| Crystal | Case | Theory | Remark | Result |
|---|---|---|---|---|
| amorphous SiO2 surface at a coverage of 4.1 OH per nm² | C atom (in C11H24HfN3; bonded to H, 2 C and Hf; one of 5 alike) of reacted HfCp(NMe2)3 (turned into C11H24HfN3 (with H from the slab, on O)), adsorbate coverage of 0.69 per nm² | HSE06 ΔSCF on r2SCAN+rVV10 geometries | not checked against measurements; one small patch, and a learned potential made the glass; the surface is metastable, as it has a lower form; other products may be lower | carbon 1s core-electron binding energy shift (ΔCEBE) relative to C bonded to H, 2 C and Hf in tris(dimethylamino)cyclopentadienyl hafnium vapor 0.24 eV |
| (2×2)-O_hcp/Ru(0001) at θ_O = 0.25 | C atom (in C14H17Ru; bonded to 3 H and C) of the adsorbed product of the step Ru(EtCp)2 → C14H17Ru* + H* (Ru(EtCp)2 dissociates at a C-H bond of an ethyl's CH3), adsorbate coverage of 0.99 per nm² | r2SCAN ΔSCF on r2SCAN+rVV10 geometries | not checked against measurements; the product may have lower forms | core-level C 1s binding-energy shift (relative to C bonded to 3 H and C in gaseous Ru(EtCp)2, after adding the adsorbate-free surface's work function) -0.69 eV; initial-state part of the C 1s shift (relative to C bonded to 3 H and C in gaseous Ru(EtCp)2, after adding the adsorbate-free surface's work function) 0.97 eV; final-state (screening) part of the C 1s shift (relative to C bonded to 3 H and C in gaseous Ru(EtCp)2, after adding the adsorbate-free surface's work function) -1.66 eV |
| bare Mo(110) surface | C atom (bonded to 3 H and C) of intact adsorbed EtI, adsorbate coverage of 0.89 per nm² | RPBE ΔSCF on r2SCAN+rVV10 geometries | not checked against measurements; at best metastable, as a reacted form is lower | core-level C 1s binding-energy shift (relative to C bonded to 3 H and C in gaseous EtI, after adding the adsorbate-free surface's work function) -1.92 eV |
| pristine monoclinic HfO2(-111) | C atom (in C9H24HfN3; bonded to 3 H and C; C-C 1.53 Å; one of 2 alike) of the adsorbed product of the step Hf(NEtMe)4 → Hf(NEtMe)3* + NEtMe*, adsorbate coverage of 0.76 per nm² | PBEsol ΔSCF on r2SCAN+rVV10 geometries | not checked against measurements; the product may have lower forms | C 1s BE shift referenced to C attached to 3 H and one C in TEMAHf vapor 0.17 eV |